First-principles data

compound  case  theory  remark  result
Hf(OiPr)4 adsorbed on amorphous SiO2 with 2.1 OSiMe3 and 2.1 OH per nm²  coverage 0.69 per nm², intact  r2SCAN+rVV10  one small patch, and a learned potential made the glass; the surface is metastable, as it has a lower form; at best metastable, as a reacted form is lower in r2SCAN+rVV10  net Bader charge on the adsorbate 0.01 e; vacuum level shift on adsorption 0.05 eV
CH2C adsorbed on Co/Si-terminated CoSi(100)  -  rev-vdW-DF2  -  net Bader charge on the adsorbate -1.09 e; work function change on adsorption (one adsorbate per 1.17 nm²) -0.11 eV; highest harmonic wavenumber of the adsorbate 3060 cm-1